rev-vdW-DF2 gives the transition state of oxygen in-diffusion at the (100) surface of palladium (1.6 × 10¹⁴ O atoms/cm², between the preferred adsorption site and the preferred site up to 2.15 Å below the surface) an O vib. freq. (fixed host, lower of 2 modes ⊥ to path) of 350 cm^-1 and a wavenumber ν̃ of the higher of two localised O modes across the path in a static lattice of 543 cm^-1.
rev-vdW-DF2 predicts that the transition state of oxygen in-diffusion at the (111) surface of iridium (10.3 O/nm² (6/cell), weakest-bound adatom, surface ↔ subsurface (≤ 2.15 Å deep), most stable site of each, rest on the surface) (remark: the saddle leads to a state with a displaced host atom) has an O vib. freq. (fixed host, lower of 2 modes ⊥ to path) of 499 cm^-1 and a wavenumber ν̃ of the higher of two localised O modes across the path in a static lattice of 633 cm^-1.